Computed values

4H-carborundum (P63mc, No. 186), Ti_Si-Be_Si pair, 4H polytype, charge -2, on the Si site with 4 C at 1.89 to 1.90 Å and the Si site with 4 C at 1.88 to 1.89 Å, atom: C with 2 Si at 1.81 Å, 1 Be at 1.91 Å and 1 Ti at 1.93 Å, 1.9 Å from the defect by r²SCAN ΔSCF (remark: such values missed their lab check) => core-level C 1s binding-energy shift (relative to the same site in the perfect crystal) -2.11 eV, core-level C 1s binding-energy shift (relative to the mean over C's sites in the perfect crystal) -2.14 eV, initial-state part of the C 1s shift (relative to the same site in the perfect crystal) -1.87 eV, final-state (screening) part of the C 1s shift (relative to the same site in the perfect crystal) -0.24 eV
hafnium zirconate (Pc, No. 7), La_Zr-Al_Hf pair, polar orthorhombic phase, Hf and Zr in alternate (001) planes, charge -1, spin 1/2, about C1 symmetry, nucleus: Zr with 7 O at 2.06 to 2.28 Å, 2.14 Å from the atom with the most spin by PBEsol on HSE06 geometries (remark: this charge is never the stable one; the isotropic part is numerically unsure by about 3 MHz; the isotropic part lacks core polarization) => isotropic ⁹¹Zr hyperfine coupling a 9.40 MHz
monoclinic zirconium oxide (P21/c, No. 14), V_O-Sr_Zr pair, charge -1, spin 1/2, on the O site with 3 Zr at a mean 2.09 Å, about C1 symmetry, nucleus: O with 4 Zr at 2.17 to 2.30 Å, 2.18 Å from the atom with the most spin by r²SCAN on HSE06 geometries => quadrupole coupling eQVzz/h of ¹⁷O -0.92 MHz, net spin on the atom (in its Voronoi cell) 0.018 electrons
Be+Ti co-substituted AlN in the zinc blende structure (cation site fractions: Be 25%, Ti 25%), unstressed, disorder represented by a single Al24Be12Ti12N48 quasirandom cell by r²SCAN+rVV10 => effective coordination number of Al 4.0, mean bond length of Al 1.886 Å, effective coordination number of Ti 4.0, mean bond length of Ti 1.908 Å, effective coordination number of Be 3.7, mean bond length of Be 1.804 Å